1. hexagonal TlSc4N3(10-10) surface in P63/mmc: r2SCAN surface formation energy 1.4 J/m^2
2. tetragonal Cu4Zn3Ga in P4/mmm: r2SCAN CIELAB a* − b* 4.2
3. Ca2PdO4 in I4/mmm: r²SCAN+DMFT at 600 K with no U on the anions, paramagnetic, from the conductivity under 0.5 eV plasma energy ħω_p from σ1(ω) below 0.5 eV in dynamical mean-field theory 2.19 eV
4. Ba3CoN3 in P63/m: r2SCAN calculated band gap 0.0 eV
5. tetragonal CuGa2Te4 in I-42m: r²SCAN+rVV10 shear elastic modulus 17 GPa, modulus of elasticity in tension 45 GPa
6. Mg2CdSe3 in Cc: r2SCAN total magnetic moment per atom 0.0 μB per atom
7. rhombohedral Sr2PtGa in R3m: r2SCAN principal plasma energy ratio ħω_p,mid/ħω_p,max 1, planar-surface αs 39 %, daylight transmittance at a film thickness of 10 nm 52 %, localized surface plasmon resonance quality factor −ε1/ε2 at 633 nm 1.01, reflectance R at λ = 633 nm 60 %, ΔR between polarizations at 633 nm 25 points
8. orthorhombic Ag2S in Cmcm: r2SCAN crystallographic density Dx 6.73 g/cm³, energy above the convex hull of competing phases -46 meV/atom, cohesive energy 3.02 eV per atom; vs experimental value: Ag2S (P21/c): cohesive energy = 3.03 eV per atom (heats of formation); Ag2S (acanthite, P21/c): density = 7.2 g/cm³ (printed as specific gravity)